{"compound": "Au2AgZn", "space_group": "P4/mmm", "system": "(110) surface, 6.3 Å film", "method": "r2SCAN", "remark": "doubtful", "average DOS within approximately ±0.2 eV of the Fermi level [states/eV per atom]": 0.265}
{"compound": "IrRhCoCu(11-20)", "space_group": "P3m1", "system": "6.6 Å film", "method": "HSE06", "average DOS within approximately ±0.2 eV of the Fermi level [states/eV per atom]": 0.254, "spin polarization P close to the Fermi level [%]": -2.21, "maximum site-projected spin moment [μ_B]": 2.344}